DFT results

formula & space group & method & remark & top zone-centre optical mode [1/cm] \\
\hline
AuInNi$_{2}$ & I$\bar{4}$m2 & PBEsol & without LO-TO splitting & 207 \\
BaIrNiSi$_{2}$ & I$\bar{4}$m2 & MACE-MPA-0 (machine-learned potential) & without LO-TO splitting & 340 \\
N$_{6}$ScZr$_{5}$ & C2/m & PBEsol & without LO-TO splitting & 525 \\
Ba$_{2}$CdO$_{2}$S$_{2}$Zn & P3m1 & SevenNet-0+D3(BJ) (machine-learned potential) & without LO-TO splitting & 533 \\